Calculated properties

Q: What does hybrid DFT (HSE06) give for Cu<sub>3</sub>Ir<sub>4</sub> (No. 146) (at p = 5 GPa)?
A: The min. optical phonon freq. at Γ (imag. as negative) is 106.7 cm⁻¹.